Calculated properties

Crystal; Symmetry; Case; Functional; Result
Chevrel-phase Mo3Te4 (10-11); -; sites: 1; RPA, on RPBE's structures; "E_ads(H) from the RPA 0.12 eV; ΔE_ads of OH at the RPA level 0.14 eV; atomic hydrogen adsorption energy minus OH adsorption energy within the random-phase approximation (RPA) -0.02 eV"
Ge4 Ni3 (001); No. 12; sites: 1; RPA, on RPBE's structures; "E_ads(H) from the RPA -0.10 eV; E_ads(O) from the RPA 0.18 eV; RPA adsorption energy difference ΔE_H* − ΔE_O* -0.29 eV"
hexagonal niobium diboride (10-11); -; sites: 1; RPA, on RPBE's structures; E_ads(H) from the RPA -0.25 eV
BaCu3O4; Cmmm; (110) surface, sites: 1; the study of adsorption in the RPA (on RPBE's orbitals and r2SCAN's structures); E_ads(H) from the RPA -1.29 eV
Ga1 Nb2 Ni3 (0001); No. 194; sites: 1; RPA, on RPBE's structures; E_ads(H) from the RPA -0.58 eV
B6 Rh8 Sr3 (001); No. 69; -; RPA, on RPBE's structures; E_ads(H) from the RPA -0.79 eV
As1 S1 Zr1 (011); No. 71; sites: 1; the study of adsorption in the RPA (on RPBE's orbitals and r2SCAN+rVV10's structures); E_ads(H) from the RPA 0.49 eV
Pd5 Si1 Zr1 (001); No. 123; -; RPA, on RPBE's structures; "E_ads(H) from the RPA -0.37 eV; ΔE_ads of CO at the RPA level -0.40 eV; atomic hydrogen adsorption energy minus CO adsorption energy within the random-phase approximation (RPA) 0.03 eV"
C3 Nb2 Ti2 (0001); No. 166; sites: 1; RPA, on RPBE's structures; E_ads(H) from the RPA -1.25 eV
Ru2 Si1 Ti1 (110); No. 225; -; RPA, on RPBE's structures; E_ads(H) from the RPA -0.80 eV
Ca1 Pd2 Si2 (112); No. 139; sites: 1; RPA, on RPBE's structures; "E_ads(H) from the RPA -0.44 eV; ΔE_ads of CO at the RPA level -0.30 eV; atomic hydrogen adsorption energy minus CO adsorption energy within the random-phase approximation (RPA) -0.14 eV"
As3 Ga2 In1 (010); No. 9; sites: 1; the study of adsorption in the RPA (on RPBE's orbitals and r2SCAN's structures); E_ads(H) from the RPA 0.68 eV
N6 Zr5 (021); No. 12; sites: 1; RPA, on RPBE's structures; E_ads(H) from the RPA -0.43 eV
Dy1 Pd6 Zr1 (111); No. 225; sites: 2; RPA, on RPBE's structures; "E_ads(H) from the RPA -0.81 eV; ΔE_ads of CO at the RPA level -1.18 eV; atomic hydrogen adsorption energy minus CO adsorption energy within the random-phase approximation (RPA) 0.36 eV"
Al1 Cu1 Pd4 (100); No. 12; -; RPA, on RPBE's structures; "E_ads(H) from the RPA -0.34 eV; ΔE_ads of CO at the RPA level -0.99 eV; atomic hydrogen adsorption energy minus CO adsorption energy within the random-phase approximation (RPA) 0.65 eV"
Cu7Be; Fm-3m; (111) surface, sites: 1; RPA, on RPBE's structures; "E_ads(H) from the RPA -0.34 eV; ΔE_ads of CO at the RPA level -0.47 eV; atomic hydrogen adsorption energy minus CO adsorption energy within the random-phase approximation (RPA) 0.12 eV"
Al1 B1 Be1 (111); No. 216; sites: 1; RPA, on RPBE's structures; "E_ads(H) from the RPA -0.44 eV; ΔE_ads of CO at the RPA level -0.58 eV; atomic hydrogen adsorption energy minus CO adsorption energy within the random-phase approximation (RPA) 0.14 eV"
Zr2Ni3Si; P63/mmc; (0001) surface, sites: 1; RPA, on RPBE's structures; E_ads(H) from the RPA -0.57 eV
Al2 Ti1 Zn1 (111); No. 123; sites: 1; RPA, on RPBE's structures; "E_ads(H) from the RPA -0.41 eV; ΔE_ads of OH at the RPA level -1.26 eV; atomic hydrogen adsorption energy minus OH adsorption energy within the random-phase approximation (RPA) 0.84 eV"
NbGeAs; P4/nmm; (001) surface, sites: 1; RPA, on RPBE's structures; E_ads(H) from the RPA 0.07 eV
C4 Nb5 Ti1 (100); No. 12; sites: 1; RPA, on RPBE's structures; E_ads(H) from the RPA -1.03 eV
La2 Rh1 Si1 (001); No. 38; -; RPA, on RPBE's structures; E_ads(H) from the RPA -0.76 eV
alpha-molybdenum monoboride (001); -; sites: 1; RPA, on RPBE's structures; "E_ads(H) from the RPA -0.16 eV; ΔE_ads of OH at the RPA level -0.51 eV; atomic hydrogen adsorption energy minus OH adsorption energy within the random-phase approximation (RPA) 0.35 eV"
Hf1 Mg3 Rh4 (112); No. 123; sites: 1; RPA, on RPBE's structures; E_ads(H) from the RPA -0.78 eV